Compound, Symmetry, Method, Result
LaGdS₂, R-3m, r²SCAN, interband part of Im ε(ω) at a photon energy of 0.5 eV 54; interband part of Im ε(ω) at a photon energy of 0.75 eV 16; interband part of Im ε(ω) at a photon energy of 1 eV 8.7; interband part of Im ε(ω) at a photon energy of 1.25 eV 7.6; interband part of Im ε(ω) at a photon energy of 1.5 eV 4.4; interband part of Im ε(ω) at a photon energy of 2 eV 2.5
Mo₆Cr₇, R-3m, r²SCAN, interband part of Im ε(ω) at a photon energy of 3 eV 28; interband part of Im ε(ω) at a photon energy of 5 eV 14
La₆Ir₂In, C2/m, r²SCAN, interband part of Im ε(ω) at a photon energy of 0.5 eV 68; interband part of Im ε(ω) at a photon energy of 0.75 eV 57; interband part of Im ε(ω) at a photon energy of 1 eV 48; interband part of Im ε(ω) at a photon energy of 1.25 eV 33; interband part of Im ε(ω) at a photon energy of 1.5 eV 25; interband part of Im ε(ω) at a photon energy of 2 eV 18
Y5Ag4In, P4/mmm, r²SCAN, interband part of Im ε(ω) at a photon energy of 0.5 eV 71; interband part of Im ε(ω) at a photon energy of 0.75 eV 38; interband part of Im ε(ω) at a photon energy of 1 eV 18; interband part of Im ε(ω) at a photon energy of 1.25 eV 16; interband part of Im ε(ω) at a photon energy of 1.5 eV 13; interband part of Im ε(ω) at a photon energy of 2 eV 11